When O$_{6}$Pb$_{2}$TiZr (P4/mmm) (at 12 GPa) is calculated with PBE, the computed min. direct gap is 1.647 eV. We ran HSE06 on HfTi3O8 (P-4m2) and found that its computed min. direct gap is 3.616 eV. We ran HSE06 on La$_{2}$O$_{9}$Sc$_{3}$Y (P3m1) and found that its computed min. direct gap is 4.701 eV. When B$_{2}$InN$_{3}$ (Cmc2$_{1}$) is calculated with PBE, the computed min. direct gap is 0.686 eV. When AlB$_{7}$N$_{8}$ (Cm) (at 1 GPa) is calculated with HSE06@PBE, the computed min. direct gap is 3.620 eV. We ran optB88-vdW on Al$_{2}$GaInO$_{6}$ (R3) (uniaxially strained by -3% along [11-20]) and found that its computed min. direct gap is 2.936 eV. When unstrained AlN (P63mc) is measured, the band gap is 6.23 eV (300 K). When 2H-AlN (+1.2% equibiaxial strain in (0001)) is calculated with GW (G0W0@PBE), the computed min. direct gap is 5.688 eV. When unstrained TiO2 (anatase, I41/amd) is measured, the smallest direct gap is 3.5 eV. We ran GW (G0W0@PBE) on anatase TiO2 (I41/amd) (-2% biaxial strain in the (110) plane) and found that its computed min. direct gap is 3.878 eV.